Computed values

Within r2SCAN molecular dynamics, one impact of a neutral 15 eV Ar atom on Cl/Si(100)-(2×1) (two Cl per dimer, one on each atom) (incident along the normal, aimed at a point 0.1 Å from the middle of the widest gap between the top atoms, on a line that passes 1.90 Å from Si 1.2 Å below the top and 0.15 Å from Si 2.5 Å below the top, slab at 0 K, depths below the host's highest atom, negative above it) (remark: the total energy wasn't well conserved; one trajectory, not a mean) is found to have a kinetic energy of the impinging particle at a simulation time of 48.4 fs of 13.61 eV, a kinetic energy of the impinging particle at a simulation time of 56.6 fs of 11.52 eV, a kinetic energy of the impinging particle at a simulation time of 71.4 fs of 3.28 eV, a kinetic energy of the impinging particle at a simulation time of 146.4 fs of 0.08 eV, a kinetic energy of the impinging particle at a simulation time of 314.4 fs of 0.19 eV and a kinetic energy of the impinging particle at a simulation time of 434.4 fs of 1.24 eV.
Within r2SCAN molecular dynamics, one impact of a neutral 8 eV He atom on clean W(100) surface (normal incidence, impact parameters 0.90 Å to top-layer W and 1.31 Å to W at depth 1.5 Å, slab at 0 K, depth measured from the topmost host atom, positive inward) (remark: one trajectory, not a mean) is found to have a kinetic energy of the impinging particle at a simulation time of 0.7 fs of 7.96 eV, a kinetic energy of the impinging particle at a simulation time of 4 fs of 7.86 eV, a kinetic energy of the impinging particle at a simulation time of 7.3 fs of 7.62 eV, a kinetic energy of the impinging particle at a simulation time of 10.8 fs of 6.66 eV, a kinetic energy of the impinging particle at a simulation time of 14.7 fs of 2.20 eV and a kinetic energy of the impinging particle at a simulation time of 15.5 fs of 2.49 eV.